DFT results

| Crystal | Space group | Case | Functional | Remark | Result | lab value |
|---|---|---|---|---|---|---|
| intermetallic Ni₅AgIn₆ | No. 47 | - | revTPSS | - | density of electronic states g(E) within roughly 0.4 eV on either side of the Fermi level 0.493 states/eV per atom | - |
| stishovite (SiO2) | P42/mnm | (110) surface, 6.0 Å film | non-SCC DFTB (tight binding) | - | specific surface energy 0.62 J/m^2 | SiO2 (amorphous): mean surface energy = 0.259 J/m² (296 K, surface enthalpy, dried precipitated silica gel, heat of solution calorimetry) |
| In₂SeS | No. 186 | two-dimensional crystal, 3-layer | PBE+D3 | doubtful | conduction band minimum below the vacuum level 5.07 eV | - |
| rhombohedral Sb | R-3m | (11-20) surface, 10.8 Å film | DFT (PBEsol) | - | work function Φ 4.42 eV | Sb (R-3m): work function = 4.5 eV |
| tantalum(V) oxide (Ta₂O₅) | No. 59 | (0 1 0) slab, 6.5 Å thick | HSE06@PBE | - | calculated Eg 3.79 eV | bulk Ta2O5 (phase not stated): band gap = 4.2 eV (300 K) |
| matlockite-type SrFBr | - | (1 0 0) slab, 4.2 Å thick | DFT (PBEsol) | - | specific surface energy 0.25 J/m^2 | - |
| wurtzite InSb | P63mc | (11-20) surface, 7.0 Å film | DFT (PBE) | - | specific surface energy 0.33 J/m^2 | - |
| indium gallium sulfide InGaS₃ | No. 155 | (10-10) slab, 5.5 Å thick | DFT (PBEsol) | - | specific surface energy 0.18 J/m^2 | - |
| zirconium titanium silicide ZrTiSi₂ | No. 31 | (0 1 0) slab, 13.4 Å thick | DFT (PBE) | - | work function Φ 2.56 eV | - |
| indium gallium phosphide In₄GaP₅ | No. 44 | - | PBE0@PBE | - | calculated minimum vertical band gap 2.092 eV | Ga0.2In0.8P (alloy, F-43m): band gap = 1.54 eV (single crystal, 300 K, direct, absorption) |
| intermetallic CoNiAl₂ | No. 51 | (1 0 0) slab, 8.1 Å thick | PET-OMat-S (machine-learned potential) | - | specific surface energy 1.71 J/m^2 | - |
| elemental mercury (Hg) | No. 194 | (11-20) slab, 6.5 Å thick | PET-OMat-S (machine-learned potential) | - | specific surface energy 0.06 J/m^2 | - |